Computed values

- Pd2Si in #189, vacancy-assisted K migration, occupying the Pd lattice site, associated with a missing Pd atom: PBEsol on r2SCAN geometries (remark: the same calculation in r2SCAN missed its lab check) Ea for diffusion at constant cv 0.85 eV
- AuAl2 in Fm-3m, Ir migration by the vacancy mechanism, on Al's site, paired with a vacancy of Al: PBEsol on r2SCAN geometries (remark: the same calculation in r2SCAN missed its lab check) Ea for diffusion at constant cv 0.53 eV
- IrO2 in #136, vacancy-assisted Na migration, occupying the Ir lattice site, associated with a missing Ir atom: r2SCAN (remark: this method missed its lab check; a structure wasn't relaxed in its final electronic state; a saddle isn't fully relaxed) Ea for diffusion at constant cv 3.97 eV
- TaN in #187, vacancy-assisted K migration, occupying the Ta lattice site, associated with a missing Ta atom: r2SCAN (remark: this method missed its lab check; a structure wasn't relaxed in its final electronic state) Ea for diffusion at constant cv 2.91 eV
- HfB2 in P6/mmm, Pt migration by the vacancy mechanism, on Hf's site, paired with a vacancy of Hf: RPBE on r2SCAN geometries (remark: the same calculation in r2SCAN missed its lab check; may not be converged with the cell's size; an upper bound) Ea for diffusion at constant cv 4.19 eV
- Mo3Si in #223, vacancy-assisted La migration, occupying the Mo lattice site, associated with a missing Mo atom: PBEsol on r2SCAN geometries (remark: the same calculation in r2SCAN missed its lab check) Ea for diffusion at constant cv 1.90 eV
- IrAl in #221, vacancy-assisted Y migration, occupying the Ir lattice site, associated with a missing Ir atom: RPBE on r2SCAN geometries (remark: the same calculation in r2SCAN missed its lab check; may not be converged with the cell's size; an upper bound) Ea for diffusion at constant cv 3.36 eV
- NbB2 in #191, vacancy-assisted vanadium migration, occupying the Nb lattice site, associated with a missing Nb atom: r2SCAN (remark: this method missed its lab check; the ideal crystal is unstable in this method) Ea for diffusion at constant cv 5.58 eV
- RuSi in #221, vacancy-assisted Sn migration, from substitutional Sn on the Ru sublattice plus an Ru vacancy, the most stable pair having Sn on an Si site: optB86b-vdW on r2SCAN geometries (remark: the same calculation in r2SCAN missed its lab check; may not be converged with the cell's size; an upper bound) Ea for diffusion at constant cv 2.64 eV
- Ta2AlC in P63/mmc, Hf migration by the vacancy mechanism, starting from Hf on Al's site and a vacancy of Al, whose lowest pair has Hf moved to Ta's site: RPBE on r2SCAN geometries (remark: the same calculation in r2SCAN missed its lab check) Ea for diffusion at constant cv 1.12 eV
- CoSi2 in Fm-3m, Cr migration by the vacancy mechanism, on Co's site, paired with a vacancy of Co: r2SCAN (remark: this method missed its lab check; an upper bound) Ea for diffusion at constant cv 1.52 eV
- Nb4N3 in #139, vacancy-assisted Cd migration, occupying the Nb lattice site, associated with a missing Nb atom: RPBE on r2SCAN geometries (remark: the same calculation in r2SCAN missed its lab check) Ea for diffusion at constant cv 3.12 eV
- ZrB2 in #191, vacancy-assisted Fe migration, occupying the Zr lattice site, associated with a missing Zr atom: r2SCAN (remark: this method missed its lab check; may not be converged with the cell's size) Ea for diffusion at constant cv 4.69 eV
- WC in #187, vacancy-assisted Rh migration, occupying the C lattice site, associated with a missing C atom: optB86b-vdW on r2SCAN geometries (remark: the same calculation in r2SCAN missed its lab check; an upper bound) Ea for diffusion at constant cv 2.51 eV
- HfC in #225, vacancy-assisted Co migration, occupying the Hf lattice site, associated with a missing Hf atom: optB86b-vdW on r2SCAN geometries (remark: the same calculation in r2SCAN missed its lab check; a lower path may be missing) Ea for diffusion at constant cv 2.53 eV
- Ti2CN in #141, vacancy-assisted Re migration, ordered-alloy cell, substitutional defect at Ti as a complex with a Ti monovacancy: RPBE on r2SCAN geometries (remark: the same calculation in r2SCAN missed its lab check) Ea for diffusion at constant cv 3.66 eV
- Mo2C in #60, vacancy-assisted Ag migration, on the Mo site, paired with a V_Mo, axes a < c < b: PBEsol on r2SCAN geometries (remark: the same calculation in r2SCAN missed its lab check) Ea for diffusion at constant cv 2.59 eV
- Nb2N in #162, vacancy-assisted K migration, occupying the Nb lattice site, associated with a missing Nb atom: optB86b-vdW on r2SCAN geometries (remark: the same calculation in r2SCAN missed its lab check) Ea for diffusion at constant cv 2.91 eV
- MoN in #62, vacancy-assisted K migration, on the Mo site, paired with a V_Mo, axes b < c < a: PBEsol on r2SCAN geometries (remark: the same calculation in r2SCAN missed its lab check; the perfect host can distort, which makes this less sure; a structure wasn't relaxed in its final electronic state) Ea for diffusion at constant cv 2.52 eV
- MoSi2 in #139, vacancy-assisted Zr migration, occupying the Mo lattice site, associated with a missing Mo atom: optB86b-vdW on r2SCAN geometries (remark: the same calculation in r2SCAN missed its lab check; may not be converged with the cell's size; an upper bound) Ea for diffusion at constant cv 5.62 eV
- ZrC in Fm-3m, Ni migration by the vacancy mechanism, on Zr's site, paired with a vacancy of Zr: RPBE on r2SCAN geometries (remark: the same calculation in r2SCAN missed its lab check; a lower path may be missing) Ea for diffusion at constant cv 1.84 eV
- Ru2Al3 in #139, vacancy-assisted In migration, occupying the Ru lattice site, associated with a missing Ru atom: PBEsol on r2SCAN geometries (remark: the same calculation in r2SCAN missed its lab check; an upper bound) Ea for diffusion at constant cv 3.01 eV
- NiSi2 in #225, vacancy-assisted Ti migration, occupying the Ni lattice site, associated with a missing Ni atom: optB86b-vdW on r2SCAN geometries (remark: the same calculation in r2SCAN missed its lab check; an upper bound) Ea for diffusion at constant cv 1.29 eV
- RuTi in Pm-3m, Cr migration by the vacancy mechanism, on Ru's site, paired with a vacancy of Ru: r2SCAN (remark: this method missed its lab check; an upper bound) Ea for diffusion at constant cv 4.27 eV
- WSi2 in I4/mmm, Zr migration by the vacancy mechanism, on W's site, paired with a vacancy of W: PBEsol on r2SCAN geometries (remark: the same calculation in r2SCAN missed its lab check; may not be converged with the cell's size; an upper bound) Ea for diffusion at constant cv 6.71 eV